First-principles data

- amorphous In-Ga-Zn oxide (In:Ga:Zn = 3:1:1), In atom (bonded to 5 O; to 6 O without the defect; 2.47 Å from the defect) at an O vacancy (charge +2; the missing O was bonded to 3 In and 1 Zn; nearest metals In at 2.5 Å, In at 2.6 Å, Zn at 2.7 Å, In at 2.9 Å and In at 3.4 Å): HSE06 on r2SCAN geometries (remark: such values missed their lab check, which had only other elements; a learned potential made the glass) ¹¹⁵In NMR quadrupolar coupling parameter C_Q 208 MHz
- amorphous InZnO_x (In/Zn = 1/1), In atom (bonded to 5 O; 3.98 Å from the defect) at an O vacancy (charge +2; the missing O was bonded to 4 In; nearest metals In at 2.2 Å, In at 2.3 Å, In at 2.4 Å, In at 2.8 Å and Zn at 3.2 Å): HSE06 on r2SCAN geometries (remark: such values missed their lab check, which had only other elements; a learned potential made the glass) ¹¹⁵In NMR quadrupolar coupling parameter C_Q 237 MHz
- amorphous InGaO_x (In/Ga = 2/1), In atom (with a share of the trapped electrons; neighbours O at 2.09, 2.23, 2.31 and 2.49 Å; nearest metal Ga at 3.34 Å; 3.39 Å from the defect) at interstitial H (charge -1; as a hydroxyl; nearest metals Ga at 2.6 Å, In at 2.7 Å, In at 2.7 Å, In at 2.8 Å and Ga at 3.0 Å): LAK on r2SCAN geometries (remark: such values missed their lab check, which had only other elements; a learned potential made the glass; it may ionize in a larger cell; metals trap two of the electrons, and in HSE06 such forms are almost never as stable as charge +1; the sign means little, as η is near 1) ¹¹⁵In NMR quadrupolar coupling parameter C_Q -220 MHz, EFG asymmetry parameter η 1
- amorphous oxide with a metal composition of In:Ga:Zn = 3:2:1, In atom (bonded to 6 O; 2.59 Å from the defect) at interstitial H (charge +1; as a hydroxyl; nearest metals In at 2.6 Å, In at 2.6 Å, Ga at 2.6 Å, Ga at 2.7 Å and In at 3.0 Å): r²SCAN (remark: such values missed their lab check, which had only other elements; a learned potential made the glass; the sign means little, as η is near 1) ¹¹⁵In NMR quadrupolar coupling parameter C_Q -103 MHz, EFG asymmetry parameter η 0.94
- amorphous In-Ga oxide (In:Ga = 1:2), In atom (bonded to 5 O; 3.57 Å from the defect) at an O vacancy holding two H (charge +2; as one H on metal and a hydroxyl; the missing O was bonded to 2 Ga; nearest metals Ga at 1.8 Å, Ga at 2.0 Å, Ga at 2.7 Å, In at 3.3 Å and In at 3.5 Å): LAK on r2SCAN geometries (remark: such values missed their lab check, which had only other elements; a learned potential made the glass) ¹¹⁵In NMR quadrupolar coupling parameter C_Q -242 MHz
- amorphous oxide with a metal composition of In:Ga:Zn = 2:3:1, In atom (bonded to 5 O; to 4 O without the defect; 1.75 Å from the defect) at an O vacancy (charge +2; the missing O was bonded to 2 In and 1 Ga; nearest metals In at 1.7 Å, Ga at 2.1 Å, In at 2.5 Å, Ga at 2.8 Å and Zn at 3.0 Å): LAK on r2SCAN geometries (remark: such values missed their lab check, which had only other elements; a learned potential made the glass; includes a lasting rearrangement of the glass) ¹¹⁵In NMR quadrupolar coupling parameter C_Q 114 MHz
- amorphous oxide with a metal composition of In:Ga:Zn = 10:1:1, In atom (neighbours O at 2.07, 2.09, 2.13, 2.16 and 2.17 Å; nearest metal Zn at 3.21 Å; 2.67 Å from the defect) at interstitial H (charge +1; as a hydroxyl; nearest metals In at 2.7 Å, In at 2.7 Å, In at 2.9 Å, Zn at 3.1 Å and In at 3.1 Å): LAK on r2SCAN geometries (remark: such values missed their lab check, which had only other elements; a learned potential made the glass; the sign means little, as η is near 1) ¹¹⁵In NMR quadrupolar coupling parameter C_Q -57 MHz, EFG asymmetry parameter η 0.95
- amorphous InZnO_x (In/Zn = 1/3), In atom (bonded to 5 O; 2.95 Å from the defect) at an O vacancy (charge +2; the missing O was bonded to 2 In and 2 Zn; nearest metals Zn at 2.1 Å, Zn at 2.5 Å, In at 2.5 Å, Zn at 2.9 Å and In at 2.9 Å): LAK on r2SCAN geometries (remark: such values missed their lab check, which had only other elements; a learned potential made the glass; includes a lasting rearrangement of the glass; the sign means little, as η is near 1) ¹¹⁵In NMR quadrupolar coupling parameter C_Q 261 MHz
- amorphous oxide with a metal composition of In:Ga:Zn = 2:1:3, In atom (bonded to 6 O; 3.14 Å from the defect) at an O vacancy holding one H (charge +1; as H on metal; the missing O was bonded to 2 In and 2 Zn; nearest metals Zn at 1.8 Å, In at 2.0 Å, In at 2.5 Å, Zn at 2.7 Å and In at 3.5 Å): r²SCAN (remark: such values missed their lab check, which had only other elements; a learned potential made the glass; the sign means little, as η is near 1) ¹¹⁵In NMR quadrupolar coupling parameter C_Q -118 MHz, EFG asymmetry parameter η 0.97
- non-crystalline InGaZnO₄ formed by cooling at 3 kelvin per picosecond, In atom (with a share of the trapped electrons; neighbours O at 2.24, 2.29 and 2.39 Å; nearest metal Zn at 3.03 Å; 4.14 Å from the defect) at interstitial H (charge -1; as a hydroxyl; nearest metals Ga at 2.4 Å, Ga at 2.4 Å, Zn at 2.6 Å, Ga at 3.2 Å and Ga at 3.3 Å): LAK on r2SCAN geometries (remark: such values missed their lab check, which had only other elements; a learned potential made the glass; it may ionize in a larger cell; metals trap two of the electrons, and in HSE06 such forms are almost never as stable as charge +1) ¹¹⁵In NMR quadrupolar coupling parameter C_Q 380 MHz, EFG asymmetry parameter η 0.41
- amorphous InZnO_x (In/Zn = 5/1), In atom (bonded to 5 O; to 6 O without the defect; 2.52 Å from the defect) at an O vacancy (charge +2; the missing O was bonded to 3 In and 1 Zn; nearest metals Zn at 2.1 Å, In at 2.4 Å, In at 2.5 Å, In at 2.6 Å and In at 3.1 Å): r²SCAN (remark: such values missed their lab check, which had only other elements; a learned potential made the glass) ¹¹⁵In NMR quadrupolar coupling parameter C_Q 247 MHz, EFG asymmetry parameter η 0.76
- amorphous In₂O₃, In atom (with a share of the trapped electrons; neighbours O at 2.16, 2.16, 2.26, 2.37 and 2.58 Å; nearest metal In at 2.86 Å; 3.84 Å from the defect) at interstitial H (charge -1; as a hydroxyl; nearest metals In at 2.4 Å, In at 2.5 Å, In at 2.7 Å, In at 2.9 Å and In at 2.9 Å): HSE06 on r2SCAN geometries (remark: such values missed their lab check, which had only other elements; a learned potential made the glass; it may ionize in a larger cell; metals trap two of the electrons, and in HSE06 such forms are almost never as stable as charge +1; includes a lasting rearrangement of the glass) ¹¹⁵In NMR quadrupolar coupling parameter C_Q 237 MHz, EFG asymmetry parameter η 0.21
- amorphous InZnO_x (In/Zn = 2/1), In atom (bonded to 6 O; to 5 O without the defect; 3.80 Å from the defect) at interstitial H (charge +1; as a hydroxyl; nearest metals Zn at 2.3 Å, Zn at 2.4 Å, In at 2.7 Å, Zn at 2.9 Å and In at 2.9 Å): r²SCAN (remark: such values missed their lab check, which had only other elements; a learned potential made the glass) ¹¹⁵In NMR quadrupolar coupling parameter C_Q 257 MHz, EFG asymmetry parameter η 0.40
- amorphous InZnO_x (In/Zn = 1/2), In atom (with a share of the trapped electrons; neighbours O at 2.11, 2.21, 2.29 and 2.35 Å; nearest metal Zn at 2.64 Å; 1.54 Å from the defect) at an O vacancy (charge 0; the missing O was bonded to 2 In and 2 Zn; nearest metals In at 1.5 Å, Zn at 1.9 Å, Zn at 2.4 Å, In at 2.5 Å and Zn at 2.9 Å): r²SCAN (remark: such values missed their lab check, which had only other elements; a learned potential made the glass; includes a lasting rearrangement of the glass) ¹¹⁵In NMR quadrupolar coupling parameter C_Q -250 MHz, EFG asymmetry parameter η 0.34
- amorphous InGaO_x (In/Ga = 1/1), In atom (bonded to 6 O; 3.92 Å from the defect) at interstitial H (charge -1; as a hydroxyl; nearest metals Ga at 2.3 Å, In at 2.6 Å, In at 2.7 Å, Ga at 2.7 Å and Ga at 2.7 Å): LAK on r2SCAN geometries (remark: such values missed their lab check, which had only other elements; a learned potential made the glass; metals trap two of the electrons, and in HSE06 such forms are almost never as stable as charge +1; includes a lasting rearrangement of the glass) ¹¹⁵In NMR quadrupolar coupling parameter C_Q 127 MHz
- amorphous InGaO_x (In/Ga = 1/5), In atom (with a share of the trapped electrons; neighbours O at 2.13, 2.20, 2.29 and 2.32 Å; nearest metal Ga at 2.86 Å; 1.69 Å from the defect) at an O vacancy (charge 0; the missing O was bonded to 1 In and 2 Ga; nearest metals Ga at 1.4 Å, In at 1.7 Å, Ga at 2.6 Å, Ga at 3.5 Å and Ga at 3.5 Å): HSE06 on r2SCAN geometries (remark: such values missed their lab check, which had only other elements; a learned potential made the glass; includes a lasting rearrangement of the glass) ¹¹⁵In NMR quadrupolar coupling parameter C_Q 396 MHz, EFG asymmetry parameter η 0.19
- amorphous oxide with a metal composition of In:Ga:Zn = 1:4:1, In atom (bonded to 6 O at 2.09 to 2.60 Å), no defects, quench #4: HSE06 on r2SCAN geometries (remark: such values missed their lab check, which had only other elements; a learned potential made the glass) ¹¹⁵In NMR quadrupolar coupling parameter C_Q 252 MHz
- amorphous oxide with a metal composition of In:Ga:Zn = 1:1:2, In atom (bonded to 4 O; 3.74 Å from the defect) at an O vacancy (charge +2; the missing O was bonded to 2 Ga and 1 Zn; nearest metals Zn at 2.6 Å, Ga at 2.9 Å, Ga at 3.0 Å, Zn at 3.1 Å and Zn at 3.2 Å): HSE06 on r2SCAN geometries (remark: such values missed their lab check, which had only other elements; a learned potential made the glass; includes a lasting rearrangement of the glass) ¹¹⁵In NMR quadrupolar coupling parameter C_Q 283 MHz
- amorphous oxide with a metal composition of In:Ga:Zn = 2:1:1, In atom (bonded to 5 O; 2.79 Å from the defect) at an O vacancy holding two H (charge +2; as one H on metal and a hydroxyl; the missing O was bonded to 1 In, 2 Ga and 1 Zn; nearest metals Ga at 1.7 Å, Zn at 2.0 Å, In at 2.2 Å, Ga at 2.9 Å and In at 3.8 Å): LAK on r2SCAN geometries (remark: such values missed their lab check, which had only other elements; a learned potential made the glass) ¹¹⁵In NMR quadrupolar coupling parameter C_Q -108 MHz
- amorphous In-Ga oxide (In:Ga = 3:1), In atom (bonded to 7 O; 3.30 Å from the defect) at interstitial H (charge -1; as H on metal; nearest metals In at 1.7 Å, In at 2.0 Å, In at 3.0 Å, In at 3.3 Å and In at 3.4 Å): HSE06 on r2SCAN geometries (remark: such values missed their lab check, which had only other elements; a learned potential made the glass; usually not the lowest form at this charge) ¹¹⁵In NMR quadrupolar coupling parameter C_Q -185 MHz
- amorphous oxide with a metal composition of In:Ga:Zn = 5:1:3, In atom (bonded to 5 O; to 6 O without the defect; 2.17 Å from the defect) at an O vacancy (charge +2; the missing O was bonded to 1 In and 3 Zn; nearest metals Zn at 2.2 Å, In at 2.2 Å, Zn at 2.3 Å, Zn at 2.3 Å and In at 2.8 Å): r²SCAN (remark: such values missed their lab check, which had only other elements; a learned potential made the glass) ¹¹⁵In NMR quadrupolar coupling parameter C_Q 155 MHz, EFG asymmetry parameter η 0.32
- amorphous oxide with a metal composition of In:Ga:Zn = 2:1:2, In atom (bonded to 6 O at 2.05 to 2.48 Å), no defects, quench #7: r²SCAN (remark: such values missed their lab check, which had only other elements; a learned potential made the glass) ¹¹⁵In NMR quadrupolar coupling parameter C_Q -308 MHz, EFG asymmetry parameter η 0.21
- amorphous oxide with a metal composition of In:Ga:Zn = 5:1:6, In atom (bonded to 5 O; to 6 O without the defect; 2.54 Å from the defect) at an O vacancy holding one H (charge +1; as H on metal; the missing O was bonded to 3 In; nearest metals In at 2.1 Å, In at 2.3 Å, In at 2.5 Å, Zn at 3.4 Å and In at 3.5 Å): LAK on r2SCAN geometries (remark: such values missed their lab check, which had only other elements; a learned potential made the glass) ¹¹⁵In NMR quadrupolar coupling parameter C_Q 302 MHz
- amorphous In-Ga-Zn oxide (In:Ga:Zn = 4:1:1), In atom (bonded to 6 O; 2.76 Å from the defect) at interstitial H (charge +1; as a hydroxyl; nearest metals In at 2.5 Å, In at 2.5 Å, In at 2.8 Å, In at 3.0 Å and In at 3.3 Å): r²SCAN (remark: such values missed their lab check, which had only other elements; a learned potential made the glass) ¹¹⁵In NMR quadrupolar coupling parameter C_Q 188 MHz, EFG asymmetry parameter η 0.72